Computed values

crystal & case & theory & remark & ⁶⁷Zn quadrupole coupling constant (C_Q) [MHz] & EFG asymmetry parameter η \\
\hline
amorphous Ga-Zn mixed oxide with a molar Ga-to-Zn ratio of 1:1 & Zn atom (bonded to 4 O; 3.94 Å from the defect) at interstitial H (charge +1; as a hydroxyl; nearest metals Ga at 2.4 Å, Zn at 2.4 Å, Ga at 2.7 Å, Ga at 2.7 Å and Zn at 2.9 Å) & r²SCAN & such values missed their lab check; a learned potential made the glass; includes a lasting rearrangement of the glass & 25.0 & 0.80 \\